Crystal  Case  Theory  Minimum adsorbate–surface N–Ru distance [Å]  N–H bond distance in the adsorbate [Å]
NH2 adsorbed on Ru(0001) precovered with 2.9 tmm per nm²  1.02 nm² cell, tmm: trimethylenemethane  rev-vdW-DF2  2.12  1.03